According to DFT-PBEsol, tetragonal MgTi₂Nb(1 1 0) (No. 123) (7.0 Å film) has a surface energy σ of 1.81 J/m2.

At the DFT-PBEsol level, oxygen substituting for sulfur in tetragonal AIS (1 in 16) shows a calculated ε(lowest unoccupied) − ε(highest occupied) of 0.138 eV.

At the DFT-r2SCAN level, cubic Fr₃Bi (No. 225) shows a lattice parameter a of 9.595 angstrom, a theoretical density of 6.602 g/cm^3, an average distance from each atom to its closest neighbor of 4.155 angstrom and a minimum interatomic distance of 4.155 angstrom.

At the rVV10 level, a nanosheet of hexagonal SnZnSe₂ (No. 186) (2 layers) (remark: doubtful) shows an electron affinity of 5.43 eV.

At the DFT (LDA) level, a nanosheet of trigonal hafnium tungstate (HfW₂O₈) (No. 164) (3 layers) shows an electron affinity of 5.38 eV.

At the r2SCAN+D3(BJ)-ATM+SOC level, tetragonal LaIrRhAs₂(1 0 0) (No. 129) (8.6 Å film) shows a DOS within ~0.2 eV of EF of 0.494 states/eV per atom.

According to DFT (LDA), Mo4Ni3 (P6/mmm) has a DOS within ~0.4 eV of EF of 1.152 states/eV per atom.

At the DFT-r2SCAN level, manganese substituting for nickel in tetragonal Fe₂NiZnN (No. 123) (25% Mn) shows a DOS within ~0.4 eV of EF of 0.500 states/eV per atom, a spin polarisation of the electronic states near the Fermi level of -62.60 %, a total spin magnetic moment of the cell of 23.44 μB and a largest atomic spin magnetic moment of 3.164 μB.

According to r2SCAN+rVV10, trigonal MoRhCo₂(11-20) (No. 156) (8.0 Å film) has a calculated energy gap of 0.00 eV.

According to r2SCAN+D3(BJ)-ATM, rhombohedral VTlF₂(11-20) (No. 166) (4.9 Å film) has a total magnetic moment per atom of 0.75 μB/atom.

According to r2SCAN+SOC, tetragonal Ca₅Zn₄Ga(1 0 1) (No. 123) (7.1 Å film) has a calculated energy gap of 0.00 eV.

According to DFT-r2SCAN, monoclinic ordered Ba₀.₂Sr₀.₈O (No. 12) has a volume of 18.0 Å^3/atom.